Computed values

| formula | space group | system | functional | remark | result |
|---|---|---|---|---|---|
| VIr2Rh | P4/mmm, tetragonal | (110)-plane biaxial strain: -2% | HSE | - | lowest optical phonon at the zone centre (negative if imaginary) 116.8 cm⁻¹ |
| Sr2ScAgF8 | I4/mmm, tetragonal | - | r2SCAN+D3(BJ)-ATM | - | electron effective mass 0.75 m_e |
| SrAg2S2 | P-3m1 | - | GGA-PBEsol | doubtful | mean electronic relative permittivity 7.871; long-wavelength refractive index (mean over directions) 2.805 |
| VTiCN | R3m, rhombohedral | at p = 7.5 GPa | PBEsol+DMFT | - | largest lasting moment of a d shell in the paramagnet 0.176 μB; largest instantaneous moment of a d shell 1.750 μB; mass enhancement of the quasiparticles 1.238 |
| SrCaO2 | P4/mmm, tetragonal | at p = 8 GPa | HSE06+BSE | - | refractive index at 589 nm with excitons 2.043 |
| Ba2N2H | C2/c, monoclinic | (001)-plane biaxial strain: -1% | SevenNet-0 (machine-learned potential) | - | volume 22 Å³/atom |
| Hf3ZrN4Se2 | Cm | - | GGA-PBEsol | - | electron effective mass 0.42 m_e |
| MgPtCuIn | F-43m, cubic | - | GGA-PBEsol | - | lowest optical phonon at the zone centre (negative if imaginary) 87.70 cm⁻¹ |